Task: estimate the HSE result for alpha-B [R-3m].
Answer: computed widest gap near the Fermi level 2.049 eV and computed gap between filled and empty levels 2.049 eV
When B (β-rhombohedral, R-3m) is measured, the band gap is 1.56 eV (intrinsic, approximate).

Task: estimate the GGA-PBEsol result for InV₅B₂ [Immm, orthorhombic].
Answer: formation energy -0.20 eV per atom

Task: estimate the GGA-PBEsol result for CuCo₅Ti₆ [Immm, orthorhombic].
Answer: bulk modulus 177 GPa

Q: What does DD-RSH-CAM give for the Ni_{Ga} defect (site 2 of 2) in Ga₄CdO₇ [C2/c, monoclinic] (1-in-8 replacement)?
A: The computed widest gap near the Fermi level is 5.832 eV, the computed gap between filled and empty levels is 5.832 eV, the net spin moment of the cell is 3 μB and the largest spin moment on one atom is 2.364 μB.

Task: estimate the LDA result for GaAl₃In₂Te₅Se [Cm, monoclinic].
Answer: hole mass (harmonic mean over directions) 0.450 m_e

Task: estimate the GGA-PBEsol result for a (100)-oriented surface of ZrKF₅ [Immm, orthorhombic] (10.4 Å slab).
Answer: ionization energy 7.94 eV

Task: estimate the GGA-PBEsol result for La₃Li₄SbO₈ [I4mm, tetragonal].
Answer: volume 13.9 Å³ per atom

Q: What does r²SCAN+rVV10 give for the Al_{Cr} defect in β-chromium heminitride (1-in-18 replacement)?
A: The density of states within about 0.4 eV of the Fermi level is 0.961 states/eV per atom.

Task: estimate the LDA result for the (010) surface of AgOF [C2/m] (7.2 Å film) (remark: doubtful: the cell's symmetry or starting geometry may have kept it from a lower structure).
Answer: density of states within about 0.2 eV of the Fermi level 0.735 states/eV per atom

Task: estimate the r²SCAN result for a (010)-oriented surface of anticotunnite dimagnesium silicide (6.3 Å slab).
Answer: surface energy 1.00 J/m²

Q: What does HSE give for a (100)-oriented surface of BiSn₂Ga₂ [P4/mbm, tetragonal] (8.6 Å slab)?
A: The work function is 4.22 eV.

Q: What does HISS give for the Ru_{Pt}× defect (5-fold site) in Pt₃RuCa₂Si₄ [P4̄m2, tetragonal] (supercell size: 30 atoms)?
A: The density of states within about 0.4 eV of the Fermi level is 0.318 states/eV per atom.

Q: What does PET-OMat-S (machine-learned potential) give for a (010)-oriented surface of PdTi [P2₁/m, monoclinic] (6.8 Å slab) (remark: doubtful)?
A: The surface energy is 1.61 J/m².

Task: estimate the GGA-PBEsol result for Re substituting for Mg in MgC2 [P42/mnm] (1 in 16).
Answer: net spin moment of the cell 1 μB

Q: What does HSE give for a neutral Pd-on-Ga antisite in SrMgPd2Ga [I-4m2] (25-atom cell, from the pure elements) (remark: doubtful: it includes the strain energy of another functional's geometry)?
A: The formation energy is 0.01 eV.

Task: estimate the HSE12 result for AlB2-type yttrium diboride.
Answer: density of states within about 0.4 eV of the Fermi level 0.223 states/eV per atom

Q: What does GGA-PBEsol give for the Co_{Rh} defect in RhSmSi₃ [I4mm, tetragonal] (1-in-5 replacement)?
A: The density of states within about 0.4 eV of the Fermi level is 1.636 states/eV per atom and the spin polarisation near the Fermi level is 81.58 %.

Task: estimate the HSE06+D3 result for BiSbSe3 [Cm].
Answer: energy of mixing from Bi2Se3 and Sb2Se3 in the P-3m1 structure -3.138 meV/atom

Q: What does GGA-PBEsol give for a neutral S vacancy in Ni3Pb2S2 [R-3m] (28-atom cell, from the pure elements)?
A: The formation energy is 2.79 eV.

Task: estimate the r²SCAN+D3(BJ) result for Mo₄TaS₁₀ [Cm, monoclinic].
Answer: formation energy -1.11 eV per atom

Q: What does GGA-PBEsol give for a (001)-oriented surface of NiRh₄ [Immm, orthorhombic] (6.6 Å slab)?
A: The work function is 4.84 eV.

Task: estimate the MACE-MPA-0 (machine-learned potential) result for a neutral Sb-on-As antisite in Y6As2SbBi3 [P-1] (36-atom cell, from the pure elements).
Answer: formation energy 0.73 eV

Task: estimate the r²SCAN result for a (010)-oriented surface of SnTl₂HgI₄ [C2/m, monoclinic] (11.6 Å slab).
Answer: electron affinity 3.59 eV

Q: What does GGA-PBEsol give for a (100)-oriented surface of Li₃BrI₂ [Imm2, orthorhombic] (10.9 Å slab)?
A: The ionization energy is 6.60 eV.

Task: estimate the HSE result for Pd₁₂RhCo₂ [C2/m, monoclinic] (remark: doubtful: the cells may be in different spin or electronic states, so their differences needn't come from the stated change).
Answer: density of states within about 0.4 eV of the Fermi level 0.509 states/eV per atom

Q: What does r²SCAN+rVV10 give for Al₆Pd₅ [C2/m, monoclinic]?
A: The density of states within about 0.4 eV of the Fermi level is 0.299 states/eV per atom.

Q: What does HSE give for Cs₄SeSO₆ [P3m1, trigonal]?
A: The volume is 24.8 Å³ per atom.

Task: estimate the PET-OMat-S (machine-learned potential) result for the As_{Co}× defect (12-fold site) in Co₅CrAs [P4/mmm, tetragonal] (vs. pure elements, 28 atoms/cell).
Answer: formation energy 0.08 eV

Q: What does GGA-PBEsol give for the Na_{K} defect in rock-salt potassium bromide [Fm3̄m, cubic] (1-in-16 replacement)?
A: The substitution energy is 0.49 eV.

Q: What does PET-OMat-S (machine-learned potential) give for Sn₂AuCu₂Ag [Cmcm, orthorhombic]?
A: The lowest optical phonon at the zone centre (negative if imaginary) is 19.56 cm⁻¹.

Q: What does GGA-PBEsol give for Mn₂NiCoCa₆O₁₂ [R32, rhombohedral] (remark: not the ground state)?
A: The magnetic moment is 0.50 μB per atom.

Q: What does LDA give for In2PSb [I-42d]?
A: The volume is 28.5 Å³ per atom.